r2SCAN+SOC gives the neutral Ti_Hf defect in hafnium tungsten titanium carbide HfWTi₃C₅ (space group R3m, no. 160) (40-atom supercell) a density of states N(E) averaged over approximately EF ± 0.4 eV of 0.235 states/eV per atom.
DFT (LDA) predicts that the neutral V_Cu defect (next to 3 Al and 6 Y) in Y-Cu-Al compound YCuAl (space group P6̄2m, no. 189) (27-atom supercell) has a density of states N(E) averaged over approximately EF ± 0.4 eV of 0.620 states/eV per atom.
DFT-PBEsol gives the Ir-Cu compound IrCu (space group Fddd, no. 70) a density of states N(E) averaged over approximately EF ± 0.4 eV of 0.936 states/eV per atom, a G_VRH of 94.53 GPa, a Young's modulus E in the Hill approximation of 254.0 GPa, a Poisson's ratio from the Hill-averaged bulk and shear moduli of 0.344, a longitudinal sound speed in the polycrystalline material of 4.894 km s⁻¹ and a transverse sound velocity vt of the polycrystalline aggregate of 2.389 km s⁻¹.
hybrid DFT (HSE06) gives the neutral V_Hf defect (site 3 of 3) in Hf₃Zr₂CN₄ (space group R3m, no. 160) (30-atom supercell) a density of states N(E) averaged over approximately EF ± 0.4 eV of 0.178 states/eV per atom.
DFT-PBEsol gives the neutral V_Hf defect (site 2 of 4) in Hf₄NbCN₄ (space group R3m, no. 160) (30-atom supercell) (remark: doubtful: it relaxed to a cell whose proportions differ from the given one's by over 8%) a density of states N(E) averaged over approximately EF ± 0.4 eV of 0.221 states/eV per atom.
rMS-RPBEl gives the Nb_Ti defect in Ti₂CAs (space group R3̄m, no. 166) (1 out of 14) a density of states N(E) averaged over approximately EF ± 0.4 eV of 0.547 states/eV per atom.
DFT (LDA) gives the neutral Bᵢ defect in Ta-W-Ru compound TaWRu₆ (space group P4/mmm, no. 123) (32-atom supercell) a density of states N(E) averaged over approximately EF ± 0.4 eV of 0.907 states/eV per atom.
hybrid DFT (HSE06) gives La₁₂AgAu₂Zn₆Al₃ (space group C2, no. 5) a density of states N(E) averaged over approximately EF ± 0.4 eV of 0.717 states/eV per atom.
DFT (r2SCAN) predicts that the Fe_Al defect in 211 MAX phase Nb₂AlC (25% Fe doping) has a density of states N(E) averaged over approximately EF ± 0.4 eV of 0.404 states/eV per atom, a degree of spin polarisation around EF of -6.41 %, a net magnetic moment of the simulation cell (spin only) of 1.708 μ_B and a max. atomic spin moment ms of 2.551 μ_B.
r2SCAN+rVV10 predicts that the niobium telluride NbTe₃ (space group P2₁/m, no. 11) has a density of states N(E) averaged over approximately EF ± 0.4 eV of 0.452 states/eV per atom.
MN15-L predicts that S substituting for P in YFe2GeP (space group I4mm) (1 in 5) has a density of states N(E) averaged over approximately EF ± 0.4 eV of 0.549 states/eV per atom.
DFT (r2SCAN) gives the Au_Pd defect (next to 4 Ag and 8 Pd) in Hf-Pd-Ag compound HfPd₆Ag (space group P4/mmm, no. 123) (1 out of 24) a density of states N(E) averaged over approximately EF ± 0.4 eV of 0.687 states/eV per atom.
HSE12s predicts that vanadium substituting for Ti (site 2 of 2) in titanium aluminum nitride Ti₂AlN (space group R3m, no. 160) (1 out of 14) has a density of states N(E) averaged over approximately EF ± 0.4 eV of 0.330 states/eV per atom.
DFT (r2SCAN) gives the Rh_Zr defect in rock-salt zirconium mononitride (1 out of 16) a density of states N(E) averaged over approximately EF ± 0.4 eV of 0.303 states/eV per atom.
DFT (r2SCAN) predicts that W substituting for Sn in RuSn2 (space group I4/mcm) (25% W) has a density of states N(E) averaged over approximately EF ± 0.4 eV of 0.550 states/eV per atom.
rVV10 predicts that the Bi_Se defect (site 2 of 3) in zirconium triselenide (space group P2₁/m, no. 11) (1 out of 24) has a density of states N(E) averaged over approximately EF ± 0.4 eV of 0.246 states/eV per atom.
hybrid DFT (HSE06) predicts that RuIrCuAl (space group P4mm) has a density of states N(E) averaged over approximately EF ± 0.4 eV of 0.547 states/eV per atom.
mBEEF gives the nickel tin antimonide Ni₂SnSb (space group Pbcm, no. 57) a density of states N(E) averaged over approximately EF ± 0.4 eV of 0.474 states/eV per atom.
hybrid DFT (HSE06) gives the neutral Zr_Sc defect in Sc-Hf-Zr compound Sc₂Hf₂Zr (space group R3̄m, no. 166) (35-atom supercell) a density of states N(E) averaged over approximately EF ± 0.4 eV of 1.096 states/eV per atom.
DFT-PBEsol predicts that the neutral Ga_Zr defect in ordered ZrPtGa₀.₅Al₀.₅ (space group P6̄m2, no. 187) (36-atom supercell) has a density of states N(E) averaged over approximately EF ± 0.4 eV of 0.614 states/eV per atom.
DFT-PBEsol predicts that the neutral Hf_In defect in scandium hafnium indium carbide Sc₂HfInC (space group P4/mmm, no. 123) (30-atom supercell) has a density of states N(E) averaged over approximately EF ± 0.4 eV of 0.583 states/eV per atom.
optB88-vdW predicts that ordered Zr₀.₅Ti₀.₅Pd (space group P4/mmm, no. 123) has a density of states N(E) averaged over approximately EF ± 0.4 eV of 1.121 states/eV per atom.
TM gives the hafnium zirconium niobium nitride HfZr₄NbN₆ (space group P3m1, no. 156) a density of states N(E) averaged over approximately EF ± 0.4 eV of 0.345 states/eV per atom.
DFT (LDA) predicts that the Rh-Pt-Zn compound RhPt₂Zn₄ (space group I4/mmm, no. 139) has a density of states N(E) averaged over approximately EF ± 0.4 eV of 0.275 states/eV per atom.